{"formula": "Si2CGe", "sg": "P-4m2", "case": "neutral Ge interstitial, 32-atom cell", "xc": "DFT-PBE", "DOS near E_F (about ±0.4 eV) [states/eV per atom]": 0.186}
{"formula": "CsCl-type TlCa", "case": "hafnium atom occupying a calcium lattice site (Hf_Ca), 12.5% Hf substitution", "xc": "WC", "remark": "doubtful", "DOS near E_F (about ±0.4 eV) [states/eV per atom]": 0.580}
{"formula": "V2ScN2Br", "sg": "No. 187", "xc": "DFT-PBEsol", "DOS near E_F (about ±0.4 eV) [states/eV per atom]": 0.773}
{"formula": "hexagonal Pd2Ge", "sg": "P-62m", "xc": "DFT-r2SCAN", "DOS near E_F (about ±0.4 eV) [states/eV per atom]": 0.217}
{"formula": "TiZr2HfN4", "sg": "No. 160", "case": "neutral zirconium antisite on the titanium site (Zr_Ti), supercell of 32 atoms", "xc": "DFT-r2SCAN", "DOS near E_F (about ±0.4 eV) [states/eV per atom]": 0.326}
{"formula": "Ta3Sb", "sg": "Pm-3n", "xc": "DFT-r2SCAN", "DOS near E_F (about ±0.4 eV) [states/eV per atom]": 0.412, "modulus of rigidity (Hill average) [GPa]": 92.74, "modulus of elasticity (Hill average) [GPa]": 241.0, "C11 [GPa]": 389.0, "C12 [GPa]": 105.7, "C44 [GPa]": 69.40}
{"formula": "tetragonal rutile VO2", "case": "neutral oxygen vacancy (Vac_O), supercell of 24 atoms", "xc": "DFT-PBE", "DOS near E_F (about ±0.4 eV) [states/eV per atom]": 0.513, "electron spin polarization in an energy window around E_F [%]": 63.70, "total magnetization of the cell [Bohr magnetons]": 8.803, "maximum atom-resolved spin moment [Bohr magnetons]": 1.335}
{"formula": "Ag2SrGe2", "sg": "No. 139", "xc": "AM05", "DOS near E_F (about ±0.4 eV) [states/eV per atom]": 0.320}
{"formula": "NbTa2Hf2CN4", "sg": "No. 8", "xc": "DFT-PBE", "DOS near E_F (about ±0.4 eV) [states/eV per atom]": 0.336}
{"formula": "Nb5TaN6", "sg": "No. 189", "xc": "DFT-r2SCAN", "DOS near E_F (about ±0.4 eV) [states/eV per atom]": 0.088}
{"formula": "Nb2Zr4CN5", "sg": "No. 156", "case": "distant pair", "xc": "DFT-r2SCAN", "DOS near E_F (about ±0.4 eV) [states/eV per atom]": 0.304}
{"formula": "In4AsN3", "sg": "Pm-3m", "xc": "DFT-PBE", "remark": "doubtful", "DOS near E_F (about ±0.4 eV) [states/eV per atom]": 0.231}
{"formula": "Sn2Au7Rb2Cs2", "sg": "No. 160", "xc": "DFT-PBE", "DOS near E_F (about ±0.4 eV) [states/eV per atom]": 0.259}
{"formula": "TaMoN2", "sg": "P-3m1", "case": "P substituting for N (site 2 of 2), 12.5% P", "xc": "DFT-PBE", "DOS near E_F (about ±0.4 eV) [states/eV per atom]": 0.428}
{"formula": "SrRuO3", "sg": "Cmcm", "xc": "DFT (LDA)", "DOS near E_F (about ±0.4 eV) [states/eV per atom]": 0.697}
{"formula": "TiNiSi2", "sg": "Pmmm", "case": "under +1.5% of biaxial strain in the (010) plane ({110} on the underlying tetragonal axes)", "xc": "LDA (VWN)", "DOS near E_F (about ±0.4 eV) [states/eV per atom]": 0.522}
{"formula": "VSiC2", "sg": "No. 186", "case": "neutral silicon antisite on the carbon site (Si_C) (next to 3 Si and 1 V), supercell of 32 atoms", "xc": "DFT-PBE", "DOS near E_F (about ±0.4 eV) [states/eV per atom]": 0.533}
{"formula": "fcc Cu", "case": "substitutional hafnium atom (Hf_Cu), sublattice concentration 1/27", "xc": "revPBE", "DOS near E_F (about ±0.4 eV) [states/eV per atom]": 0.339}
{"formula": "Re2B", "sg": "No. 140", "case": "chromium atom occupying a rhenium lattice site (Cr_Re), sublattice concentration 1/16", "xc": "DFT-PBEsol", "DOS near E_F (about ±0.4 eV) [states/eV per atom]": 0.480}
{"formula": "C11b WSi2", "case": "neutral hydrogen interstitial defect (H_i), -2.4% biaxial strain in the (001) plane, 27-atom supercell", "xc": "revPBE", "DOS near E_F (about ±0.4 eV) [states/eV per atom]": 0.165}
{"formula": "ordered Ta0.25Nb0.75C", "sg": "No. 25", "xc": "DFT-PBEsol", "DOS near E_F (about ±0.4 eV) [states/eV per atom]": 0.233}
{"formula": "TiBeCTe", "sg": "No. 160", "case": "neutral beryllium vacancy (V_Be), supercell of 28 atoms", "xc": "DFT-PBEsol", "DOS near E_F (about ±0.4 eV) [states/eV per atom]": 0.462}
{"formula": "NbTiSi4", "sg": "No. 38", "xc": "DFT-PBE", "DOS near E_F (about ±0.4 eV) [states/eV per atom]": 0.414}
{"formula": "Hf4C3N", "sg": "No. 166", "case": "zirconium atom occupying a hafnium lattice site (Zr_Hf) (next to 6 C), 25% Zr doping, in-plane biaxial strain of -0.5%, (0001) orientation (pseudocubic {111})", "xc": "DFT-r2SCAN", "DOS near E_F (about ±0.4 eV) [states/eV per atom]": 0.142}
{"formula": "MoNbSSe3", "sg": "No. 156", "case": "indium atom occupying a molybdenum lattice site (In_Mo) (next to 6 Se), sublattice concentration 1/6", "xc": "GFN1-xTB (tight binding)", "remark": "doubtful: it relaxed to a cell whose proportions differ from the given one's by over 8%", "DOS near E_F (about ±0.4 eV) [states/eV per atom]": 0.721}
{"formula": "TaHfS3Se", "sg": "No. 156", "case": "neutral hydrogen interstitial defect (H_i), supercell of 24 atoms", "xc": "PBE+D3(BJ)", "DOS near E_F (about ±0.4 eV) [states/eV per atom]": 0.317}
{"formula": "Te3Se5", "sg": "No. 221", "xc": "WC", "DOS near E_F (about ±0.4 eV) [states/eV per atom]": 0.546}
{"formula": "Hf3Si2", "sg": "No. 127", "case": "zirconium atom occupying a hafnium lattice site (Zr_Hf) (6-fold site), sublattice concentration 1/18", "xc": "vdW-DF2", "DOS near E_F (about ±0.4 eV) [states/eV per atom]": 0.676}
{"formula": "Al4CuCo2Ir", "sg": "No. 166", "case": "gold atom occupying a copper lattice site (Au_Cu), sublattice concentration 1/4", "xc": "DFT-r2SCAN", "DOS near E_F (about ±0.4 eV) [states/eV per atom]": 0.327, "electron spin polarization in an energy window around E_F [%]": -14.52, "maximum atom-resolved spin moment [Bohr magnetons]": 1.152}
{"formula": "ZrTa2Au", "sg": "Ama2", "xc": "DFT-PBEsol", "DOS near E_F (about ±0.4 eV) [states/eV per atom]": 0.792, "mixing enthalpy with respect to Pm-3n Zr3Au and Pm-3n Ta3Au [meV per atom]": 5.867}
{"formula": "Co2ZrSi2", "sg": "I4/mmm", "xc": "DFT-r2SCAN", "DOS near E_F (about ±0.4 eV) [states/eV per atom]": 0.487}
{"formula": "hexagonal ReB2", "case": "phosphorus atom occupying a boron lattice site (P_B), 25% P substitution", "xc": "AM05", "DOS near E_F (about ±0.4 eV) [states/eV per atom]": 0.314}